Mo(NMe2)4 adsorbed on Si0.5Ge0.5(100)-(2×1), with one H on each dimer atom, molecular adsorbate, areal density 0.82 nm⁻² by rev-vdW-DF2//r²SCAN+rVV10 (remark: not checked against measurements; the gap nearly closes, so it's sensitive to the cell and method; one random arrangement of the alloy) → adsorption energy (negative if bound) -0.68 eV